When Ba2AuZn4Ga3 (P-4m2) is calculated with r2SCAN, the electrons per atom (filled shells, Ba 5p) is 6.0, the band centre from the Fermi level (filled shells, Ba 5p) is -13.43 eV, the electrons per atom (filled shells, Au 5d) is 9.8, the band centre from the Fermi level (filled shells, Au 5d) is -4.73 eV, the electrons per atom (filled shells, Zn 3d) is 10 and the band centre from the Fermi level (filled shells, Zn 3d) is -7.33 eV.
We ran r2SCAN on BaLaMnH6 (F-43m) and found that its electrons per atom (filled shells, Ba 5p) is 5.9, its band centre from the valence band top (filled shells, Ba 5p) is -13.09 eV, its electrons per atom (filled shells, La 5d) is 1.8, its band centre from the valence band top (filled shells, La 5d) is -3.50 eV, its electrons per atom (filled shells, La 4f) is 0.2 and its band centre from the valence band top (filled shells, La 4f) is -2.21 eV.
We ran r2SCAN+rVV10 on Y3GaS (#11) and found that its electrons per atom (filled shells, Y 4d) is 2.0, its band centre from the Fermi level (filled shells, Y 4d) is -2.19 eV, its electrons per atom (filled shells, Ga 4s) is 1.2, its band centre from the Fermi level (filled shells, Ga 4s) is -6.22 eV, its electrons per atom (filled shells, Ga 4p) is 2.6 and its band centre from the Fermi level (filled shells, Ga 4p) is -1.57 eV.
We ran r2SCAN+rVV10 on Tl2PuGeTe4 (#10) and found that its electrons per atom (filled shells, Tl 6s) is 1.9, its band centre from the Fermi level (filled shells, Tl 6s) is -4.79 eV, its electrons per atom (filled shells, Tl 6p) is 1.1, its electrons per atom (filled shells, Pu 6d) is 2.4, its electrons per atom (filled shells, Pu 5f) is 5.2 and its band centre from the Fermi level (filled shells, Pu 5f) is -1.45 eV.
We ran r2SCAN on La2YAg2 (#11) and found that its electrons per atom (filled shells, La 5d) is 2.4, its band centre from the Fermi level (filled shells, La 5d) is -1.13 eV, its electrons per atom (filled shells, La 4f) is 0.1, its band centre from the Fermi level (filled shells, La 4f) is -0.95 eV, its electrons per atom (filled shells, Y 4d) is 2.0 and its band centre from the Fermi level (filled shells, Y 4d) is -1.48 eV.
We ran r2SCAN on Rh2SnSi (P21/c) and found that its electrons per atom (filled shells, Si 3p) is 2.6 and its band centre from the Fermi level (filled shells, Si 3p) is -3.94 eV.
When Ba2Pt4CuAs3 (#115) is calculated with r2SCAN, the electrons per atom (filled shells, Ba 5p) is 6.0, the band centre from the Fermi level (filled shells, Ba 5p) is -13.10 eV, the electrons per atom (filled shells, Pt 5d) is 9.1, the band centre from the Fermi level (filled shells, Pt 5d) is -3.34 eV, the electrons per atom (filled shells, Cu 3d) is 9.8 and the band centre from the Fermi level (filled shells, Cu 3d) is -2.42 eV.
When C16H18Br2Sn (P21) is calculated with r2SCAN+rVV10, the electrons per atom (filled shells, Sn 5s) is 1.2, the band centre from the valence band top (filled shells, Sn 5s) is -6.96 eV, the electrons per atom (filled shells, Sn 5p) is 1.8, the electrons per atom (filled shells, C 2p) is 3.2, the electrons per atom (filled shells, H 1s) is 0.7 and the band centre from the valence band top (filled shells, H 1s) is -5.05 eV.
We ran r2SCAN on CuTaO3 (#12) and found that its electrons per atom (filled shells, Cu 3d) is 9.6, its band centre from the valence band top (filled shells, Cu 3d) is -1.20 eV, its electrons per atom (filled shells, Ta 5d) is 2.4, its band centre from the valence band top (filled shells, Ta 5d) is -5.78 eV, its electrons per atom (filled shells, O 2p) is 4.9 and its band centre from the valence band top (filled shells, O 2p) is -4.71 eV.
When Ba7In2SbN2 (#65) is calculated with r2SCAN+rVV10, the electrons per atom (filled shells, Ba 5p) is 6.0, the band centre from the Fermi level (filled shells, Ba 5p) is -13.77 eV, the electrons per atom (filled shells, In 5s) is 1.5, the band centre from the Fermi level (filled shells, In 5s) is -4.81 eV, the electrons per atom (filled shells, In 5p) is 2.8 and the band centre from the Fermi level (filled shells, In 5p) is -0.78 eV.
When K4ZnP2 (#166) is calculated with r2SCAN+rVV10, the electrons per atom (filled shells, K 3p) is 6.0, the band centre from the valence band top (filled shells, K 3p) is -14.32 eV, the electrons per atom (filled shells, Zn 3d) is 9.9, the band centre from the valence band top (filled shells, Zn 3d) is -6.62 eV, the electrons per atom (filled shells, P 3p) is 4.7 and the band centre from the valence band top (filled shells, P 3p) is -0.85 eV.
When YbFe4Ge2 (#136) is calculated with r2SCAN, the electrons per atom (filled shells, Yb 5d) is 2.3, the band centre from the Fermi level (filled shells, Yb 5d) is -3.42 eV, the electrons per atom (filled shells, Yb 4f) is 13.6, the band centre from the Fermi level (filled shells, Yb 4f) is -0.39 eV, the electrons per atom (filled shells, Fe 3d) is 6.7 and the band centre from the Fermi level (filled shells, Fe 3d) is -2.75 eV.